First-principles data

Within HSE06-D3(BJ) on r2SCAN+rVV10 geometries, one F atom on free-standing pristine graphene (remark: r2SCAN+rVV10 missed the one such barrier measured; bonds of the sheet break open; partly strain, at r2SCAN+rVV10's lattice constant) is found to have a relative energy ΔE at the permeation TS (vs. free atom) of 8.17 eV and a transition-state energy for passing through the sheet, relative to ½ F2 of 8.92 eV.